Q: What does HSEsol give for Ba₃Sr₃Ir₃Al₂Ga (Cm, #8) (uniaxial strain ∥ [010]: +0.8%)?
A: The V/N is 34.1 Å³/atom.

Q: What does r²SCAN+rVV10 give for AgNSiO (Cmcm)?
A: The V/N is 16.2 Å³/atom.